DFT results

Cu2GeSeS2 [Cmc21] by the study of doping limits (r2SCAN, against HSE06's band edges) → n-type doping limit below the CBM 0.33 eV, p-type dopability limit above the valence band edge -0.37 eV, lesser of the p-type doping limit above EV and the n-type doping limit below EC -0.37 eV
Mo3Sb7 [Im-3m] by r2SCAN meta-GGA → ρ 8.51 g/cc, energy of cohesion 3.47 eV per atom, density of states at the Fermi energy 0.90 per eV per atom
alpha-O4Sr2V (001), slab: large by r2SCAN meta-GGA → DFT-r2SCAN adsorption energy of atomic hydrogen -0.39 eV
tetragonal MnPd5Sb [P4/mmm, #123] by r2SCAN, for its lowest face → γs 1.29 J/m², work function 4.75 eV
monoclinic GeTe5Zr4 (100) [C2/m, #12] by r2SCAN+rVV10 → vacuum work function 5.03 eV
trigonal Mn2Sb2Yb [P-3m1, #164] by r2SCAN meta-GGA → ρ 6.83 g/cc, energy above the convex hull of competing phases -63 meV/atom, energy of cohesion 3.34 eV per atom, density of states at the Fermi energy 0.13 per eV per atom
cubic RhSbSe [P2_13, #198] by a search for surface states (r2SCAN) → calculated extent of unoccupied surface states into the band gap 0.22 eV, calculated band gap narrowing due to occupied surface states 0.31 eV, calculated energy range of the band gap covered by surface states 0.53 eV
monoclinic GeHf2Ni [P2_1/m, #11] by r2SCAN meta-GGA → atomic volume 17.3 A^3/atom